First-principles data

Calculations on a Pbcn ZrO2 (100) slab in vacuum (6 cation layers) (indexed in a 5.0 × 5.6 × 5.2 Å basis, double-sided H2O adsorption, 2 per side per 29 Å² cell) with r2SCAN+rVV10 (remark: not checked against measurements; the Pbcn crystal isn't quite a minimum) yield a magnitude of the in-plane cation off-centering relative to the anions at the slab center of 0.091 Å and a magnitude of the out-of-plane cation–anion polar displacement at the film center of 0.000 Å.